DFT results

Within vdW-DF2, BuPO3H2 adsorbed on Mo(110), with half a layer of O in threefold hollows (2×1) (undissociated, 0.55 molecules/nm²) (remark: not checked against measurements; at best metastable, as a reacted form is lower in r2SCAN+rVV10) is found to have an adsorbate binding energy Eb (more negative = stronger binding) of -1.74 eV.
atomic O on the Cu(111) surface (2.0 O atoms/nm², most stable site) was studied in rev-vdW-DF2, where its lowest of the three O normal-mode frequencies in a rigid host equals 366 cm⁻¹, its wavenumber ν̃ of the second highest of three localised oxygen vibrations in a static lattice equals 372 cm⁻¹ and its frozen-host frequency of the hardest of the three vibrational modes of the oxygen atom equals 444 cm⁻¹.
a pair of neutral He and Ne atoms in vacuum (lowest electronic state found, relative to the separated-atom limit) was studied in scalar-relativistic ωB97M-V (remark: the same calculation in r2SCAN missed its lab check on noble gases' repulsion below 80 eV), where its interatomic potential at 2 Å equals 0.122 eV, its interatomic potential at 2.2 Å equals 0.044 eV and its interatomic potential at 2.4 Å equals 0.014 eV.
the vapor-phase oxidative addition (OA) step RhCl(PF3) + H2 → RhH2Cl(PF3) was studied in r²SCAN-D4//ωB97X-D3(BJ) (remark: the same calculation in ωB97M-V missed its lab check on transition metals' reaction enthalpies), where its H(products) − H(reactants) at 298 K equals -153.3 kJ mol⁻¹.
gaseous HCNH (name: iminomethyl radical) was studied in r²SCAN-D4//ωB97X-D3(BJ), where its first adiabatic ionization energy equals 7.31 eV.
La_Hf in ordered Hf0.5Zr0.5O2 (Pc, monoclinic) (polar orthorhombic phase, Hf and Zr in alternate (001) planes, charge +2, spin 3/2, about C1 symmetry, nucleus: La with 8 O at 2.29 to 2.95 Å, part of the defect, 4.66 Å from the atom with the most spin) was studied in r²SCAN on HSE06 geometries (remark: a lower, rearranged state exists; the defect's images may have set the spin's place), where its atomic spin population (Voronoi partitioning) equals 0.045 electrons.
a stack of α-In2Se3 (fourfold side down), α-In2Se3 (fourfold side down) and α-In2Se3 (fourfold side up) (bottom to top) in AbBcA BaAcB AcBbA stacking (site letters run upward through the stack, cations lowercase and anions uppercase) was studied in optB86b-vdW (remark: not checked against measurements; rough, as the gap is nearly or fully closed), where its Ev vs. top-surface vacuum level equals -5.148 eV and its conduction band minimum relative to the top vacuum level equals -5.210 eV.
Within r²SCAN, an In atom (bonded to 5 O; 3.64 Å from the defect) at an O vacancy holding two H (charge +2; as one H on metal and a hydroxyl; the missing O was bonded to 3 In and 1 Ga; nearest metals Ga at 1.8 Å, In at 2.3 Å, In at 2.3 Å, In at 2.3 Å and In at 3.5 Å) in amorphous In-Ga-Zn-O (In:Ga:Zn = 5:1:3) (remark: such values missed their lab check, which had only other elements; a learned potential made the glass) is found to have a ¹¹⁵In quadrupolar coupling constant C_Q of 142 MHz and a ηQ of 0.52.
the gas-phase ion-pair formation e⁻ + SiPhCl2 → SiPhCl⁺ + Cl⁻ + e⁻ was studied in PBE0-D3(BJ)//ωB97X-D3(BJ) (remark: not checked against measurements), where its thermochemical threshold at 0 K equals 7.91 eV.
Within r²SCAN, monoclinic (P21/c) Hf0.5Zr0.5O2 with P on 12.5% of the cation sites and compensating vacancies on 3.12% of the cation sites (stress-free, one quasi-random Zr14Hf13P4O64 cell) (remark: not checked against measurements) is found to have a mean high-frequency relative permittivity of 4.44.
Within r²SCAN+rVV10, the reaction Si-C + H2O → Si-OH + H-C of one molecule with one Si-C bond in amorphous silicon oxycarbide with 9% C and no H (modelled as Si42C10O64) (at one 2.05 Å bond picked for a low transition state, with the attacked Si bonded to 2 O and 2 C, and the leaving C to 4 Si at angles of 100°, 101° and 113° to the bond, with the molecule beside it, before it reacts) (remark: the glass is a bond-switching model) is found to have a Bader charge on Si at the site of attack of 2.95 e, a net Bader charge on the departing C of -2.65 e, a Bader charge q of the O from the incoming molecule of -1.22 e and a q_Bader(transferred H) of 0.62 e.
Within r²SCAN + transition-state theory with r²SCAN vibrations, CaSi2 (R-3m, rhombohedral) (0.2 at% Si above stoichiometry) (remark: this method missed its lab check on diffusion in compounds; a lower path may exist) is found to have a diffusion activation energy Q of Ca in the c direction at 300 °C (net atomic transport, not tracer) of 4.71 eV, a log10 D_Ca (cm²/s) at 100 °C, ∥ c, net transport, not tracer of -62.3, a log10 D_Ca (cm²/s) at 300 °C, ∥ c, net transport, not tracer of -40.0, a log10 D_Ca (cm²/s) at 400 °C, ∥ c, net transport, not tracer of -33.9, a pre-exponential factor of the net-transport (non-tracer) diffusion coefficient of Ca along the c axis of 30 cm²/s and an activation volume for net-transport (non-tracer) diffusion of Ca along the c axis of 2.26 atomic volumes.
Within r²SCAN+rVV10, the OH–graphene adsorption complex (freestanding sheet) (undissociated, 0.77 molecules/nm²) is found to have a deformation energy of the substrate of 1.16 eV, an adsorbate distortion energy of 0.00 eV, an interaction energy between the deformed adsorbate and the deformed surface of -1.74 eV, a nonlocal dispersion contribution to the adsorption energy of -0.09 eV, a change in vibrational zero-point energy (ZPE) due to adsorption of 0.16 eV and a highest harmonic wavenumber of the adsorbate of 3742 cm⁻¹.
Na_i in Ge was studied in r²SCAN with HSE06 band edges (remark: a lower state may be missing; this method missed its lab check), where its highest thermodynamically stable charge state equals 1 e and its lowest stable charge state equals 0.00 e.
Within PBE0-D3(BJ)/SMD//B3LYP-D4 with 12 explicit outer waters, the aqueous half-reaction [Fe(OH)3(H2O)3] + e⁻ ⇌ [Fe(OH)3(H2O)]⁻ + 2 H2O (remark: the method's mean absolute error on like measurements is 0.19 V) is found to have a standard electrode potential vs SHE of 0.02 V.
Within ωB97M-V//ωB97X-D3(BJ), the gas-phase dissociation P(NMe2)3⁺ → P(NMe2)2 + NMe2⁺ (remark: not checked against measurements; a ground state's spin is unsure; the ion is taken intact, though it has a lower isomer) is found to have a reaction energy for dissociation at 0 K of 5.00 eV.
the NH2 + O → NH + OH reaction with all species adsorbed on Co(0001) was studied in r²SCAN+rVV10//rev-vdW-DF2 (remark: the same calculation in rev-vdW-DF2 missed its lab check), where its reaction barrier referenced to the separately adsorbed reactants equals 0.69 eV.
Within HSE06+D3(BJ)//r²SCAN+rVV10, a 4-atom Cu cluster on β-Si3N4(0001) with 6.0 Si-H and 6.0 NH per nm² (without surface reaction) (remark: the same calculation in r2SCAN+rVV10 missed its lab check; rests on an intact structure that is metastable against reacting with the surface; the flat form isn't level) is found to have an energy of the heaped or upright form less the flat-lying form of -0.02 eV.
the acid dissociation [WO2F2(H2O)2] ⇌ [WO2F2(OH)(H2O)]⁻ + H⁺ in water was studied in ωB97M-V/SMD//B3LYP-D4 with 12 explicit outer waters (remark: this method missed its lab check; the method's mean absolute error on like measurements is 1.6 log units), where its dissociation constant (pKa, 25 °C) equals 1.5 and its standard free energy of reaction (ΔG°_r, 25 °C) equals 8.7 kJ mol⁻¹.
Within LAK on r²SCAN geometries, a Ga atom (bonded to 5 O at 1.87 to 2.00 Å) in amorphous In-Ga-Zn-O (In:Ga:Zn = 4:1:1) (defect-free, melt-quenched sample 3) (remark: such values missed their lab check; a learned potential made the glass) is found to have a ⁷¹Ga QCC (C_Q) of 14.5 MHz.
The etch step (*O)3SiF + H2S(g) → (*O)2SiF(SH) + *OH (H2S breaking the Si-O back bond) on amorphous SiO2 with a surface OH density of 4.1 nm⁻² (reacting Si: initial d(Si-F) = 1.58 Å, d(Si-O) = 1.60, 1.61, 1.63 Å, 1.63 Å bond broken, 1.45 nm² supercell) was studied in r²SCAN+rVV10 (remark: one patch of a glass that a learned potential made; one site of one small amorphous model; the reference surface relaxed to a lower form; the surface is metastable, as it has a lower form; charges from the smooth valence density), where its Bader charge of the reacting O atom at the transition state equals -1.54 e, its Bader charge of the reacting Si atom at the transition state equals 3.17 e, its Bader charge of the reacting S atom at the transition state equals -0.50 e and its Bader charge of the reacting H atom at the transition state equals 0.54 e.
Within RPBE + defect scattering theory, Cl_Si in WSi2 (I4/mmm, tetragonal) (remark: not checked against measurements; only the initial slope, as a whole at.% may add far less) is found to have an orientationally averaged specific residual resistivity (dilute limit) of 199 μΩ cm per at.%.
Within r²SCAN+rVV10, the reaction AlMe2(OiPr) → AlC4H10O* + CH3* (AlMe2(OiPr) = isopropoxodimethylaluminium) at a full inhibitor layer of bis(dimethylamino)dimethylsilane (bound by SiMe2(NMe2)2 → SiC4H12N* + C2H6N*; 1.3 per nm²), less one molecule per cell, on clean (110) surface of tungsten (A = 1.48 nm² per cell) is found to have an Al–C distance between the reacting atoms in the transition state of 2.42 Å, an Al–W distance between the reacting atoms in the transition state of 2.71 Å and a C–W distance between the reacting atoms in the transition state of 2.32 Å.
an unsupported 2-cation-layer (001) slab cleaved from ferroelectric o-HfO2 (Pca21) (P ∥ c, OH⁻(ads) on the P+ face and H⁺(ads) on the P− face, 1 of each per 26 Å² cell) was studied in r²SCAN+rVV10 (remark: not checked against measurements; sensitive to the arrangement of H; the k-mesh can miss a band edge), where its ionization energy at the positive polar face equals 6.70 eV, its IP (P⁻ surface) equals 6.38 eV, its P+ surface electron affinity equals 2.67 eV, its electron affinity E_vac − EC on the side with negative bound polarization charge equals 2.35 eV and its computed energy band gap (counting any surface states) equals 4.0 eV.